Simulation summary

Q: What does r2SCAN+D3(BJ) give for a neutral tellurium-on-sulfur antisite defect (site 5 of 5) in Nb2W2S5Te3 in P3m1, no. 156 (36 atoms/cell)?
A: The mean radial shift ⟨Δr⟩ of the defect's first neighbours (negative if inward) is 0.138 angstrom and the maximum atomic displacement in the host lattice is 0.157 angstrom.